Computed values

Formula  System  Theory  Remark  Change in work function after coating, taken as the vacuum-level step with band bending neglected [eV]
hydroxylated wurtzite ZnO(0001), with 5.6 bridging OH per nm²  ordered monolayer of the silanetriol C12H28O3Si (O-H* + R-Si(OH)3 → O-Si(OH)2R* + H2O, R = dodecyl), 3.7 molecules per nm², 2 per cell  rev-vdW-DF2  this kind of calculation missed its lab check; the polar slab has an unscreened field; such changes were mostly too negative; the silanes aren't cross-linked; protons moved, so the layer isn't quite the equation's product; includes a rearrangement of the surface  1.69